DFT results

GGA-PBEsol gives randomly placed Al vacancies in Al2Ti [Cmmm] (6.2 per 100 lattice sites, or 9% of the Al sites) a d_min(Ti–Ti) of 2.80 angstrom, a d_min(Ti–Al) of 2.66 angstrom and a d_min(Al–Al) of 2.67 angstrom.